Calculated properties

## barium bismuth iodide (Ba8Bi5I) in I-4
r2SCAN+rVV10 results
cell volume per atom: 43 Å^3/atom

## potassium calcium mercury fluoride (K3Ca2HgF9) in P-3m1
r²SCAN results
cell volume per atom: 18 Å^3/atom

## Li2AcBS4 in I-42m
r²SCAN results
cell volume per atom: 19 Å^3/atom

## Sm2GaSbO7 in Imma
r²SCAN results
cell volume per atom: 13 Å^3/atom